Simulation summary

B5 In1 N6 (P-62m) / r²SCAN+D3(BJ) (remark: doubtful) / electron effective mass: 1.05 m_e
Al1 Cl12 K4 Ta1 (R-3m), +1.6% isotropic strain within the (10-10) plane / DFT-PBEsol (remark: doubtful) / electron effective mass: 1.67 m_e
Cl3 F3 Sc2 (P-6m2), keeping the Lu<sub>2</sub>F<sub>3</sub>Cl<sub>3</sub> lattice / r²SCAN+rVV10 / electron effective mass: 1.51 m_e
Ge1 Mg2 O6 Ti1 (R3), under an applied pressure of 20 GPa / DFT-PBE / electron effective mass: 1.61 m_e
Pt1 S1 Se3 Sn1, atomically thin sheet / DFT-PBE / electron effective mass: 0.49 m_e
Hf3 O8 Zr1 (P-4m2), +0.8% isotropic strain within the (100) plane / DFT-PBEsol / electron effective mass: 0.93 m_e
Al3 Lu1 O6 (R3), keeping the GaAl<sub>3</sub>O<sub>6</sub> lattice / DFT-PBEsol / electron effective mass: 0.45 m_e
ZrSi2GeO8 (P-1) / DFT (r2SCAN) / electron effective mass: 0.63 m_e
Ca1 Te4 Zn3 (Amm2) / PBEsol+D3 / electron effective mass: 0.11 m_e
CdCl2-type nickel dichloride, -1% isotropic strain within the (0001) plane / PBE+D3(BJ) (remark: doubtful) / electron effective mass: 1.62 m_e
Se1 Te1 W1, atomically thin sheet / DFT (LDA) / electron effective mass: 0.37 m_e
NaBiO2 (C2/m) / DFT-PBEsol / electron effective mass: 0.51 m_e